Computed values

monoclinic HfO2:(N,H) (P21/c, N on 1.56% and H on 1.56% of anion sites) (stress-free, Hf32O62NH cell) was studied in HSE06 on r2SCAN+rVV10 geometries (remark: not checked against measurements), where its energy relative to the polar Pca21 phase equals -77.5 meV per formula unit.

Within LDA, the tetragonal (P42/nmc) phase of Hf0.75Zr0.25O2 doped with Ga on 12.5% of cation sites, with 3.12% of the O sites vacant for charge compensation (stress-free, one quasi-random Hf21Zr7Ga4O62 cell) (remark: the same calculation in r2SCAN+rVV10 missed its lab check; the tetragonal cell is distorted, and is tetragonal only on average) is found to have an energy relative to the polar Pca21 phase of -41.1 meV per formula unit.

antipolar Pbca HfO2:La (La on 12.5% of cation sites, compensating O vacancies on 3.12% of O sites), adjacent cation planes normal to b of the polar phase filled with dopant in turn (stress-free, Hf28La4O62 cell) was studied in HSE06 on r2SCAN+rVV10 geometries (remark: not checked against measurements), where its energy relative to the polar Pca21 phase equals -7.3 meV per formula unit.

Within HSE06 on r2SCAN+rVV10 geometries, P42/nmc-phase Hf0.5Zr0.5O2 whose cation sites are 6.25% La and whose anion sites are 3.12% H (stress-free, one quasi-random Hf15Zr15La2O62H2 cell) (remark: the same calculation in r2SCAN+rVV10 missed its lab check) is found to have an energy relative to the polar Pca21 phase of 45.2 meV per formula unit.

Within r2SCAN, Ga/V co-doped tetragonal ZrO2 (P42/nmc) with 9.38% Ga and 9.38% V on the cation sites (stress-free, one quasi-random Zr26Ga3V3O64 cell) (remark: the same calculation in r2SCAN+rVV10 missed its lab check; the polar phase is strongly distorted; the tetragonal cell is distorted, and is tetragonal only on average) is found to have an energy relative to the polar Pca21 phase of -45.1 meV per formula unit.

Ba/W co-doped tetragonal Hf0.5Zr0.5O2 (P42/nmc) with 6.25% Ba and 6.25% W on the cation sites (stress-free, one quasi-random Hf14Zr14Ba2W2O64 cell) was studied in PBEsol (remark: the same calculation in r2SCAN+rVV10 missed its lab check; the tetragonal cell is distorted, and is tetragonal only on average), where its energy relative to the polar Pca21 phase equals -15.9 meV per formula unit.

antipolar orthorhombic (Pbca) ZrO2 with Se on 3.12% of the anion sites (stress-free, Zr32O62Se2 cell) was studied in LDA (remark: not checked against measurements), where its energy relative to the polar Pca21 phase equals -18.0 meV per formula unit.

O-deficient La-doped monoclinic Hf0.5Zr0.5O2 (P21/c), 6.25% of cations replaced by La, 1.56% of O sites vacant to balance the dopant and 1.56% more vacant and uncompensated (stress-free, one quasi-random Hf15Zr15La2O62 cell) was studied in LDA (remark: not checked against measurements), where its energy relative to the polar Pca21 phase equals -14.3 meV per formula unit.

Within r2SCAN+rVV10, Ge/Ce co-doped tetragonal Hf0.5Zr0.5O2 (P42/nmc) with 3.12% Ge and 3.12% Ce on the cation sites (stress-free, one quasi-random Hf15Zr15GeCeO64 cell) (remark: this method missed its lab check) is found to have an energy relative to the polar Pca21 phase of 14.2 meV per formula unit.

Within r2SCAN+rVV10, antipolar orthorhombic (Pbca) Hf0.75Zr0.25O2 with Ti on 3.12% of the cation sites (stress-free, one quasi-random Hf23Zr8TiO64 cell) (remark: not checked against measurements) is found to have an energy relative to the polar Pca21 phase of -17.8 meV per formula unit.

Within r2SCAN+rVV10, Mg/W co-doped tetragonal HfO2 (P42/nmc) with 6.25% Mg and 6.25% W on the cation sites (stress-free, one quasi-random Hf28Mg2W2O64 cell) (remark: this method missed its lab check; the tetragonal cell is distorted, and is tetragonal only on average) is found to have an energy relative to the polar Pca21 phase of 41.2 meV per formula unit.

Within r2SCAN+rVV10, monoclinic (P21/c) ZrO2 with Y on 6.25% of the cation sites and W on 3.12% of the cation sites (stress-free, one quasi-random Zr29Y2WO64 cell) (remark: not checked against measurements) is found to have an energy relative to the polar Pca21 phase of -26.7 meV per formula unit.